When AlCo8 (I4/mmm) is calculated with r²SCAN, the μ_0M_s is 1.61 T and the degree of spin polarisation at the Fermi energy is -50 %.
We ran r2SCAN+rVV10 on PdBa6As2N (P21/c) and found that its μ_0M_s is 0.034 T and its degree of spin polarisation at the Fermi energy is 78 %.
When Co2YAs2 (I4/mmm) is calculated with r²SCAN, the μ_0M_s is 0.25 T and the degree of spin polarisation at the Fermi energy is 1 %.
We ran r²SCAN on Ir2MgSr2 (C2/c) and found that its μ_0M_s is 0.037 T and its degree of spin polarisation at the Fermi energy is -13 %.
When SrMnO4B (Pnma) is calculated with r2SCAN+U, the μ_0M_s is 0.56 T.
We ran r2SCAN+U on Cu2FeTi3P6O24 (P1) and found that its μ_0M_s is 0.10 T and its degree of spin polarisation at the Fermi energy is 100 %.
When NiRh4Zn2Ge (P4/mmm) is calculated with r²SCAN, the μ_0M_s is 0.25 T and the degree of spin polarisation at the Fermi energy is -33 %.
We ran r²SCAN on Ba8Rh3Ag2 (C2/m) and found that its μ_0M_s is 0.013 T and its degree of spin polarisation at the Fermi energy is -20 %.
We ran r²SCAN on CuPdV (P4/nmm) and found that its μ_0M_s is 0.16 T and its degree of spin polarisation at the Fermi energy is 25 %.
We ran r²SCAN on Ag3Na4RbF12 (Im-3) and found that its μ_0M_s is 0.082 T and its degree of spin polarisation at the Fermi energy is 100 %.
We ran r2SCAN+U on CeNa3Br6 (R3) and found that its μ_0M_s is 0.036 T.
When GaCo6Fe5 (Immm) is calculated with r²SCAN, the μ_0M_s is 2.10 T and the degree of spin polarisation at the Fermi energy is 56 %.
We ran r²SCAN on AmY2F8 (C2/m) and found that its μ_0M_s is 0.55 T.
We ran r2SCAN+U on PuCs2Cl6 (P-3m1) and found that its μ_0M_s is 0.16 T.
We ran r²SCAN on Ga3RuLa (Pm-3m) and found that its μ_0M_s is 0.010 T and its degree of spin polarisation at the Fermi energy is -22 %.
When NbRuRhGa (F-43m) is calculated with r²SCAN, the μ_0M_s is 0.18 T and the degree of spin polarisation at the Fermi energy is 57 %.
We ran r2SCAN+U on SrUB2O6 (R-3) and found that its μ_0M_s is 0.17 T.
We ran r²SCAN on Pu2MgCuO8 (Cmmm) and found that its μ_0M_s is 0.24 T.
When GaFe2Y (Pmma) is calculated with r²SCAN, the μ_0M_s is 0.73 T and the degree of spin polarisation at the Fermi energy is -13 %.
We ran r2SCAN+rVV10 on U3HgCs2S8 (Cm) and found that its μ_0M_s is 0.10 T and its degree of spin polarisation at the Fermi energy is 100 %.
We ran r2SCAN+rVV10 on MnTeSe (P3m1) and found that its μ_0M_s is 0.51 T and its degree of spin polarisation at the Fermi energy is 64 %.
When GaCuPd14 (Amm2) is calculated with r²SCAN, the μ_0M_s is 0.17 T and the degree of spin polarisation at the Fermi energy is -56 %.
We ran r²SCAN on Ni7Ge (Fm-3m) and found that its μ_0M_s is 0.51 T and its degree of spin polarisation at the Fermi energy is -68 %.
We ran r2SCAN+rVV10 on U2AgNa3Se6 (C2/m) and found that its μ_0M_s is 0.15 T and its degree of spin polarisation at the Fermi energy is 100 %.